According to r2SCAN meta-GGA, the (100) surface plane of orthorhombic Ag2GeSSe2 (Cmc21) (12.1 Å film) has an ionization potential of 5.64 eV.